Computed values

optPBE-vdW gives the (0001) surface plane of Mo$_4$VW$_8$ (R$\bar{3}$m, rhombohedral) (slab thickness = 11.7 Å) (remark: doubtful: it includes the strain energy of another functional's geometry) a specific surface energy of 3.33 J m⁻².

PET-OMat-S (machine-learned potential) predicts that the (110) surface plane of HgTl (Pm$\bar{3}$m, cubic) (slab thickness = 8.0 Å) has a specific surface energy of 0.18 J m⁻².

r2SCAN meta-GGA gives the (110) surface of Sr2Au2Bi (Cmmm) (9.0 Å film) a specific surface energy of 0.84 J m⁻².

GAM gives the (110) surface plane of AgAlCu$_2$ (P4mm, tetragonal) (slab thickness = 6.5 Å) (remark: doubtful: it includes the strain energy of another functional's geometry) a specific surface energy of 1.26 J m⁻².

PET-OMat-S (machine-learned potential) predicts that the (001) surface plane of LaCoO$_3$ (lanthanum cobaltite) (Pnma, orthorhombic) (slab thickness = 5.4 Å) has a specific surface energy of 0.78 J m⁻².

HSE06 hybrid DFT predicts that the (110) surface of Pt4Au5 (I4/mmm) (12.1 Å film) (remark: doubtful: it includes the strain energy of another functional's geometry) has a specific surface energy of 1.66 J m⁻².

vdW-DF-C09 predicts that the (11$\bar{2}$0) surface plane of As$_2$HfNi$_2$ (P$\bar{3}$m1, trigonal) (slab thickness = 7.9 Å) (remark: doubtful: it includes the strain energy of another functional's geometry) has a specific surface energy of 1.64 J m⁻².

DFT-LDA predicts that the (001) surface of TiTa2Ge3Si3 (C2) (13.3 Å film) (remark: doubtful: it includes the strain energy of another functional's geometry) has a specific surface energy of 2.50 J m⁻².

DFT-LDA predicts that the (110) surface of Cu2HgGeSe2Te2 (Fmm2) (14.9 Å film) (remark: doubtful: it includes the strain energy of another functional's geometry) has a specific surface energy of 0.76 J m⁻².

BLYP predicts that the (001) surface plane of Nb$_4$O$_5$ (P4$_2$/nmc, tetragonal) (slab thickness = 4.8 Å) (remark: doubtful: it includes the strain energy of another functional's geometry) has a specific surface energy of 1.70 J m⁻².

r2SCAN meta-GGA gives the (110) surface plane of InRuSc (I4mm, tetragonal) (slab thickness = 4.7 Å) a specific surface energy of 1.46 J m⁻².

DFT (PBEsol) predicts that the (100) surface plane of SiV$_7$ (I4/mmm, tetragonal) (slab thickness = 4.2 Å) has a specific surface energy of 2.61 J m⁻².

DFT (PBEsol) gives the (10$\bar{1}$0) surface plane of CdCuGd (P$\bar{6}$2m, hexagonal) (slab thickness = 12.8 Å) a specific surface energy of 1.42 J m⁻².

EAM (force field) predicts that the (10-11) surface of TaMo6 (R-3m) (7.6 Å film) has a specific surface energy of 2.66 J m⁻².

DFT (PBEsol) predicts that the (010) surface plane of FeGeMn (Pmmn, orthorhombic) (slab thickness = 7.5 Å) has a specific surface energy of 2.12 J m⁻².

PBEsol+SOC gives the (010) surface plane of NiSiV (Pnma, orthorhombic) (slab thickness = 3.5 Å) a specific surface energy of 2.65 J m⁻².

DFT (PBEsol) gives the (110) surface of Ti3FeRh2 (P4/mmm) (4.1 Å film) a specific surface energy of 2.22 J m⁻².

SCAN gives the (11$\bar{2}$0) surface plane of Cd$_2$HgS$_3$ (P3m1, trigonal) (slab thickness = 6.2 Å) (remark: doubtful: it includes the strain energy of another functional's geometry) a specific surface energy of 0.42 J m⁻².

rev-vdW-DF2 gives the (110) surface plane of AgPdSc$_2$ (Fm$\bar{3}$m, cubic) (slab thickness = 9.4 Å) (remark: doubtful: it includes the strain energy of another functional's geometry) a specific surface energy of 1.32 J m⁻².

DFT (PBEsol) gives the (010) surface plane of Mo$_3$Nb$_2$Ti (Cmm2, orthorhombic) (slab thickness = 9.0 Å) a specific surface energy of 2.65 J m⁻².

r2SCAN meta-GGA predicts that the (11-20) surface of Ga3Al2N3P2 (R3m) (6.8 Å film) has a specific surface energy of 0.67 J m⁻².

SevenNet-0 (machine-learned potential) predicts that the (100) surface plane of BaCo$_2$Ge$_2$ (I4/mmm, tetragonal) (slab thickness = 4.0 Å) has a specific surface energy of 0.81 J m⁻².

HSE06 hybrid DFT predicts that the (100) surface plane of Al$_2$BP$_3$ (Imm2, orthorhombic) (slab thickness = 7.2 Å) has a specific surface energy of 0.93 J m⁻².

r2SCAN meta-GGA predicts that the (110) surface of BaAgAsTe3 (P21/m) (11.6 Å film) has a specific surface energy of 0.29 J m⁻².

SevenNet-0 (machine-learned potential) predicts that the (110) surface plane of ordered Ti$_2$In$_{0.5}$Ga$_{0.5}$ (C2/m, monoclinic) (slab thickness = 11.4 Å) has a specific surface energy of 1.56 J m⁻².

DFT (PBEsol) predicts that the (110) surface plane of CN$_3$Nb$_2$Ti$_2$ (P4/mmm, tetragonal) (slab thickness = 10.8 Å) has a specific surface energy of 1.48 J m⁻².

r2SCAN+D3(BJ)-ATM predicts that the (0001) surface of Ti4In3 (P63/m) (11.8 Å film) (remark: doubtful: it includes the strain energy of another functional's geometry) has a specific surface energy of 1.52 J m⁻².

r2SCAN+SOC gives the (101) surface of Sc5Au4In (P4/mmm) (9.9 Å film) (remark: doubtful: it includes the strain energy of another functional's geometry) a specific surface energy of 1.48 J m⁻².

DFT (PBEsol) predicts that the (110) surface plane of NiRu$_4$ (Immm, orthorhombic) (slab thickness = 8.6 Å) has a specific surface energy of 2.74 J m⁻².

HSE06 hybrid DFT predicts that the (10$\bar{1}$0) surface plane of Au$_5$Sc (P$\bar{6}$2m, hexagonal) (slab thickness = 17.3 Å) (remark: doubtful: it includes the strain energy of another functional's geometry) has a specific surface energy of 1.02 J m⁻².

PET-OMat-S (machine-learned potential) gives the (10$\bar{1}$0) surface plane of Ge$_2$LaMn$_3$ (P6$_3$/mmc, hexagonal) (slab thickness = 10.5 Å) a specific surface energy of 1.57 J m⁻².

r2SCAN meta-GGA predicts that the (10$\bar{1}$0) surface plane of IrLa$_3$Ni$_2$Sn$_3$ (P$\bar{6}$2m, hexagonal) (slab thickness = 19.2 Å) has a specific surface energy of 1.12 J m⁻².